crystal	space group	functional	formation energy per atom [eV atom⁻¹]
LaNiPN	P4/nmm, no. 129	r²SCAN	-1.30
CsCuO	Cmcm, no. 63	r²SCAN	-1.07